Task: estimate the r2SCAN+U result for V2(SO4)3 in #148.
Answer: maximum local magnetic moment 1.57 μB, volume magnetization μ_0M 0.21 T and ferromagnetic stabilization energy relative to the lowest competing magnetic order 1 meV per magnetic atom

Task: estimate the DFT-HSE06 result for Cd4Zn7CoMo12O48 in #5 (remark: the magnetic order is undecided).
Answer: maximum local magnetic moment 2.52 μB and volume magnetization μ_0M 0.01 T

Q: What does DFT-r2SCAN give for TlVF3 (thallium vanadium fluoride) in #186?
A: The maximum local magnetic moment is 2.16 μB, the volume magnetization μ_0M is 0.00 T and the ferromagnetic stabilization energy relative to the lowest competing magnetic order is -117 meV per magnetic atom.

Q: What does DFT-r2SCAN give for CuNi3Fe5Cr3O16 in #8?
A: The maximum local magnetic moment is 3.75 μB, the volume magnetization μ_0M is 0.04 T and the ferromagnetic stabilization energy relative to the lowest competing magnetic order is -197 meV per magnetic atom.

Task: estimate the DFT-r2SCAN result for the Zr-Ti-Nb compound ZrTi2Nb in #164.
Answer: maximum local magnetic moment 0.75 μB, volume magnetization μ_0M 0.00 T and unsigned degree of spin polarisation at E_F 0.00 %

Task: estimate the DFT-r2SCAN result for the Ni-Pd-Cu compound Ni2Pd3Cu in #99 (remark: the magnetic order is undecided).
Answer: maximum local magnetic moment 0.93 μB, volume magnetization μ_0M 0.00 T, unsigned degree of spin polarisation at E_F 0.00 % and ferromagnetic stabilization energy relative to the lowest competing magnetic order 0.0 meV per magnetic atom

Q: What does r2SCAN+rVV10 give for Mn4HTe2Br3 in #17?
A: The maximum local magnetic moment is 4.31 μB, the volume magnetization μ_0M is 0.00 T and the ferromagnetic stabilization energy relative to the lowest competing magnetic order is -202 meV per magnetic atom.

Task: estimate the r2SCAN+rVV10 result for V2OS3 in P-6m2 (remark: the magnetic order is undecided).
Answer: maximum local magnetic moment 1.10 μB, volume magnetization μ_0M 0.13 T, unsigned degree of spin polarisation at E_F 68 % and ferromagnetic stabilization energy relative to the lowest competing magnetic order -1 meV per magnetic atom

Q: What does r2SCAN+U give for Ni2InAlO5 in P-6m2?
A: The maximum local magnetic moment is 1.64 μB, the volume magnetization μ_0M is 0.00 T and the ferromagnetic stabilization energy relative to the lowest competing magnetic order is -5 meV per magnetic atom.

Q: What does DFT-r2SCAN give for Y2MnRh4B4 (yttrium manganese rhodium boride) in #69?
A: The maximum local magnetic moment is 2.14 μB, the volume magnetization μ_0M is 0.00 T, the unsigned degree of spin polarisation at E_F is 0.00 % and the ferromagnetic stabilization energy relative to the lowest competing magnetic order is -42 meV per magnetic atom.

Q: What does r2SCAN+U give for α-Cu3V2O8?
A: The maximum local magnetic moment is 0.72 μB, the volume magnetization μ_0M is 0.00 T and the ferromagnetic stabilization energy relative to the lowest competing magnetic order is -5 meV per magnetic atom.

Task: estimate the DFT-r2SCAN result for the Pd-Mn-Ga compound Pd2MnGa in #139.
Answer: maximum local magnetic moment 4.05 μB, volume magnetization μ_0M 0.88 T, unsigned degree of spin polarisation at E_F 20 % and ferromagnetic stabilization energy relative to the lowest competing magnetic order 25 meV per magnetic atom

Task: estimate the DFT-r2SCAN result for Cu2Ru2O5 (copper ruthenium oxide) in #4.
Answer: maximum local magnetic moment 0.99 μB, volume magnetization μ_0M 0.00 T and unsigned degree of spin polarisation at E_F 0.00 %

Q: What does r2SCAN+U give for V2MoO5 in C2/c?
A: The maximum local magnetic moment is 1.44 μB, the volume magnetization μ_0M is 0.82 T, the unsigned degree of spin polarisation at E_F is 100 % and the ferromagnetic stabilization energy relative to the lowest competing magnetic order is 22 meV per magnetic atom.

Q: What does r2SCAN+rVV10 give for ScTi3Sb4 (scandium titanium antimonide) in #166 (remark: the magnetic order is undecided)?
A: The maximum local magnetic moment is 0.35 μB, the volume magnetization μ_0M is 0.00 T, the unsigned degree of spin polarisation at E_F is 0.00 % and the ferromagnetic stabilization energy relative to the lowest competing magnetic order is -1 meV per magnetic atom.

Q: What does r2SCAN+rVV10 give for millerite (NiS) (remark: the magnetic order is undecided)?
A: The maximum local magnetic moment is 0.30 μB, the volume magnetization μ_0M is 0.00 T, the unsigned degree of spin polarisation at E_F is 0.00 % and the ferromagnetic stabilization energy relative to the lowest competing magnetic order is -1.1 meV per magnetic atom.
As measured, NiS (P63/mmc) has an ordered moment of 1.5 μB (for Ni, just below the first-order magnetic transition).